{"compound": "TiW2Mn", "space_group": "F-43m, cubic", "method": "MACE-MPA-0 (machine-learned potential)", "remark": "without LO-TO splitting", "ω_max(Γ) [cm^-1]": 271}